Computed values

- Mn2Be3Si (P63/mmc): PBE D_calc 4.82 g/cm^3, energy relative to the most stable decomposition products 7 meV atom⁻¹, cohesive energy 4.21 eV atom⁻¹, total DOS at the Fermi energy 0.39 per eV per atom
- LuTaO4 (I41/amd): r2SCAN D_calc 8.26 g/cm^3, energy relative to the most stable decomposition products 156 meV atom⁻¹, cohesive energy 7.31 eV atom⁻¹ [observed: LuTaO4 (phase not stated): density 9.75 g/cm³]
- FeNbI6 (P1): r²SCAN+U+rVV10 D_calc 5.23 g/cm^3, energy relative to the most stable decomposition products 21 meV atom⁻¹
- V2MnBC2 (Cmcm), no spin: PBE D_calc 6.11 g/cm^3, cohesive energy 6.59 eV atom⁻¹, total DOS at the Fermi energy 0.73 per eV per atom
- triclinic Ba3Sr2Fe3O12 (P1): r²SCAN+U D_calc 5.53 g/cm^3, energy relative to the most stable decomposition products 52 meV atom⁻¹
- triclinic CsPbBiF6 (P-1), non-spin-polarized: r2SCAN D_calc 6.37 g/cm^3, cohesive energy 3.89 eV atom⁻¹
- SrB2O3F2 (P21/c): r2SCAN D_calc 4.10 g/cm^3, energy relative to the most stable decomposition products 8 meV atom⁻¹, cohesive energy 6.25 eV atom⁻¹
- Ni2FeAl (I4/mmm): r2SCAN D_calc 7.16 g/cm^3, energy relative to the most stable decomposition products 47 meV atom⁻¹, cohesive energy 4.74 eV atom⁻¹, total DOS at the Fermi energy 1.02 per eV per atom
- rhombohedral Li7N2Cl (R-3m): r2SCAN D_calc 1.58 g/cm^3, energy relative to the most stable decomposition products 1 meV atom⁻¹, cohesive energy 2.97 eV atom⁻¹
- tetragonal Ni2Pd4CuZn (P4/mmm): r2SCAN D_calc 10.48 g/cm^3, energy relative to the most stable decomposition products 61 meV atom⁻¹, cohesive energy 4.04 eV atom⁻¹, total DOS at the Fermi energy 0.71 per eV per atom
- Ca11La7Os2 (Amm2): r2SCAN D_calc 3.73 g/cm^3, cohesive energy 3.38 eV atom⁻¹, total DOS at the Fermi energy 0.95 per eV per atom
- monoclinic KCaGeSe3 (Cm): PBE D_calc 3.48 g/cm^3, cohesive energy 3.56 eV atom⁻¹